Calculated properties

## amorphous InGaZnO4 of low density (5.53 g/cm³), O atom (bonded to 1 In, 1 Ga and 1 Zn; 3.60 Å from the defect) at an O vacancy holding two H (charge +2; as one H on metal and a hydroxyl; the missing O was bonded to 1 Ga and 2 Zn; nearest metals Ga at 2.1 Å, Zn at 2.2 Å, Zn at 2.5 Å, Zn at 3.3 Å and Ga at 3.9 Å)
r2SCAN results
remark: such values missed their lab check; a learned potential made the glass
¹⁷O QCC (C_Q): 5.59 MHz
electric field gradient asymmetry parameter: 0.47